Calculated properties

When the reaction MoH2Cp2* + H* → MoHCp2* + H2* on Mo(111) is calculated with rev-vdW-DF2 (remark: this method missed its lab check; the barrier may be far too high, as the path may not begin at the reactant's lowest pose), the Ea relative to separately adsorbed reactants is 1.34 eV. When the CCHCHO* + O* → CCHCO* + OH* step on the (0001) surface of Ru is calculated with rev-vdW-DF2 (remark: this method missed its lab check), the Ea relative to separately adsorbed reactants is 1.65 eV.